Simulation summary

Sn₃GeO₅ [P2₁], (001) slab, outermost layer half a plane of Sn, subsurface Sn, from the bulk band edges by HSE06 => IP 5.0 eV
La6Ti3S14 [P3], (01-11) surface, ending in La over 2 S, from the bulk band edges by r2SCAN => IP 4.2 eV